LaOH (R-3m), neutral H vacancy, 24-atom cell, from the pure elements by HSE06 hybrid DFT (remark: doubtful: it includes the strain energy of another functional's geometry) -> defect formation enthalpy ΔHf 1.34 eV
monoclinic Li₂PbGeS₃Se (Cm), Se_Pb⁰ defect, 32-atom supercell, elemental reference states by vdW-DF3-opt2 (remark: doubtful: it includes the strain energy of another functional's geometry) -> defect formation enthalpy ΔHf 2.34 eV
trigonal PtPd₂Te₆ (P3̄m1), Vac_Pt⁰ defect, 36-atom supercell, elemental reference states by DFT (PBEsol) -> defect formation enthalpy ΔHf 1.82 eV
La2Pt4ZnGa3 (P-4m2), neutral Pt-on-La antisite, 30-atom cell, from the pure elements by HSE06 hybrid DFT (remark: doubtful: it includes the strain energy of another functional's geometry) -> defect formation enthalpy ΔHf 3.16 eV
trigonal Ti₃WAl₂C₂ (P3m1), W_Al⁰ defect (next to 6 Al and 6 Ti), 32-atom supercell, elemental reference states by r2SCAN+SOC -> defect formation enthalpy ΔHf 2.17 eV
tetragonal Ba₃Ta₂O₇ (I4/mmm), Vac_Ta⁰ defect, 24-atom supercell, elemental reference states by MACE-MPA-0 (machine-learned potential) -> defect formation enthalpy ΔHf 3.14 eV
triclinic BiSb₅SeTe₈ (P1), Vac_Te⁰ defect (site 3 of 8), 30-atom supercell, elemental reference states by rVV10 -> defect formation enthalpy ΔHf 1.54 eV
Sr2AlBiO6 (P21/c), neutral O vacancy (site 3 of 3), 40-atom cell, from the pure elements by PBEsol+D3 (remark: doubtful: it includes the strain energy of another functional's geometry) -> defect formation enthalpy ΔHf 1.85 eV